First-principles data

Formula & Space group & System & Functional & Remark & Work function φ [eV] \\
\hline
Sc5AsSe5 & C2/m & (010) surface, 8.1 Å film & HSE06 & - & 3.42 \\
(1 0 0) Pd$_2$CeSi$_2$ surface & I4/mmm & 4.1 Å slab & HSE06 & doubtful & 4.07 \\
Ca4Mg & I4/m & (110) surface, 20.3 Å film & HISS & - & 2.94 \\
MoCo3Al2 & P4/mmm & (110) surface, 9.7 Å film & HSE06 & - & 4.63 \\
(1 1 0) BiAlNi$_2$Ti$_2$ surface & I$\bar{4}$2d & 10.3 Å slab & SOGGA & - & 4.02 \\
(1 1 0) RuWGe$_2$ surface & Fm$\bar{3}$m & 8.6 Å slab & r2SCAN & - & 4.49 \\
WAs2 & C2/m & (010) surface, 8.2 Å film & PBEsol & - & 4.85 \\
(1 1 0) TcCaF$_6$ surface & Fm$\bar{3}$m & 8.8 Å slab & HSE06 & - & 5.42 \\
Zr2S & P-3m1 & (11-20) surface, 14.1 Å film & HSE06 & - & 3.20 \\
(1 0 0) PdTa$_5$ surface & Cmmm & 4.6 Å slab & r2SCAN & - & 4.50 \\
(1 0 1) manganese aluminum surface & I4$_1$/amd & 9.9 Å slab & PBEsol & - & 4.01 \\
(11$\bar{2}$0) PdBaP surface & P$\bar{6}$m2 & 10.4 Å slab & r2SCAN & - & 3.08 \\
(0 0 1) titanium aluminide surface & I4$_1$/amd & 8.7 Å slab & PBEsol & - & 4.20 \\
Hf5CuZn4 & P4/mmm & (110) surface, 9.2 Å film & LDA & - & 3.89 \\
(1 0 0) In$_2$Pd$_5$Ge surface & Pbam & 14.0 Å slab & r2SCAN+SOC & - & 4.39 \\
(1 1 0) PdCo$_4$Sc$_5$ surface & P4/mmm & 8.7 Å slab & HSE06 & - & 3.81 \\